Computed values

rhombohedral Be2 H8 Rb2 Sr1 (R-3m)
functional: r²SCAN+rVV10
mean Rb Bader volume: 24.5 Å3
mean Sr Bader volume: 19.4 Å3
mean Be Bader volume: 2.2 Å3
mean H Bader volume: 12.5 Å3

RhV2Se4 (C2/m)
functional: DFT-r2SCAN
mean Rh Bader volume: 15.4 Å3
mean V Bader volume: 10.6 Å3
mean Se Bader volume: 23.6 Å3

monoclinic Ir1 Mo1 O6 (P21/c)
functional: DFT-r2SCAN
mean Ir Bader volume: 10.3 Å3
mean Mo Bader volume: 8.6 Å3
mean O Bader volume: 13.6 Å3

monoclinic O8 P2 Pb1 Ti1 (C2/c)
functional: DFT-r2SCAN
mean Pb Bader volume: 22.5 Å3
mean Ti Bader volume: 6.7 Å3
mean P Bader volume: 2.8 Å3
mean O Bader volume: 15.4 Å3

orthorhombic Au1 Cu3 Pd2 (Cmmm)
functional: DFT-r2SCAN
mean Pd Bader volume: 15.7 Å3
mean Cu Bader volume: 10.9 Å3
mean Au Bader volume: 17.7 Å3

Sc4CSe2 (Cmmm)
functional: DFT-r2SCAN
mean Sc Bader volume: 14.8 Å3
mean C Bader volume: 20.9 Å3
mean Se Bader volume: 32.4 Å3

orthorhombic K1 Ni1 Pu1 S3 (Cmcm)
functional: DFT-r2SCAN
mean K Bader volume: 21.3 Å3
mean Ni Bader volume: 12.9 Å3
mean Pu Bader volume: 18.8 Å3
mean S Bader volume: 29.5 Å3

tetragonal Mn5 Si1 V4 (P4/mmm)
functional: DFT-r2SCAN
mean V Bader volume: 11.6 Å3
mean Mn Bader volume: 14.0 Å3
mean Si Bader volume: 14.2 Å3

orthorhombic Hf1 Ni1 Pd1 Rh1 (Pmmm)
functional: DFT-r2SCAN
mean Hf Bader volume: 12.0 Å3
mean Ni Bader volume: 12.6 Å3
mean Rh Bader volume: 17.0 Å3
mean Pd Bader volume: 16.6 Å3

monoclinic In1 Se3 Tl2 (C2/c)
functional: r²SCAN+rVV10
mean Tl Bader volume: 27.0 Å3
mean In Bader volume: 18.7 Å3
mean Se Bader volume: 30.3 Å3

NiPdZnAl (P4mm)
functional: DFT-r2SCAN
mean Ni Bader volume: 15.3 Å3
mean Pd Bader volume: 18.7 Å3
mean Zn Bader volume: 11.6 Å3
mean Al Bader volume: 5.8 Å3

Ag2ZnP2S6 (C2/c)
functional: r²SCAN+rVV10
mean Ag Bader volume: 20.6 Å3
mean Zn Bader volume: 11.9 Å3
mean P Bader volume: 11.3 Å3
mean S Bader volume: 24.7 Å3